{"formula": "gaseous Nb(O)Me3⁺", "case": "doublet, cation of: trimethyloxoniobium", "xc": "ωB97X-D3(BJ)", "widest angle at niobium between Nb–C and Nb–O bonds [°]": 107}